Mg3Pt7 (space group #12) by EAM (force field) => frequency of the lowest Γ-point optical mode (negative values denote imaginary frequencies) 44.41 cm-1
Na4AgI5 (space group R-3m) by PET-OMat-S (machine-learned potential) => frequency of the lowest Γ-point optical mode (negative values denote imaginary frequencies) 21.34 cm-1
V2MoPd (space group #123) by PET-OMAD-S (machine-learned potential) => frequency of the lowest Γ-point optical mode (negative values denote imaginary frequencies) 133.4 cm-1
Sc3PtGa2Al3 (space group #189) by MACE-MPA-0 (machine-learned potential) => frequency of the lowest Γ-point optical mode (negative values denote imaginary frequencies) 92.21 cm-1
Mg2ZnS2Se (space group #36) by DFT (PBEsol) => frequency of the lowest Γ-point optical mode (negative values denote imaginary frequencies) 63.35 cm-1
Sc2Au3Ag (space group #99) by PET-OMAD-S (machine-learned potential) => frequency of the lowest Γ-point optical mode (negative values denote imaginary frequencies) 67.61 cm-1
TiAl8 (space group I4/mmm) by DFT (PBEsol) => frequency of the lowest Γ-point optical mode (negative values denote imaginary frequencies) 131.7 cm-1
MgFe2 (space group #194) by DFT (PBEsol) => frequency of the lowest Γ-point optical mode (negative values denote imaginary frequencies) 77.86 cm-1
LaAuAs (space group #156) by PET-OMAD-S (machine-learned potential) => frequency of the lowest Γ-point optical mode (negative values denote imaginary frequencies) 59.14 cm-1
In4GaN5 (space group Imm2) by PET-OMAD-S+D3(BJ) (machine-learned potential) => frequency of the lowest Γ-point optical mode (negative values denote imaginary frequencies) 74.33 cm-1
Sc2Co2Si (space group #15) by MACE-MPA-0 (machine-learned potential) => frequency of the lowest Γ-point optical mode (negative values denote imaginary frequencies) 116.2 cm-1
NiAu5Cu6 (space group Cmmm) by DFT (PBEsol) => frequency of the lowest Γ-point optical mode (negative values denote imaginary frequencies) 63.82 cm-1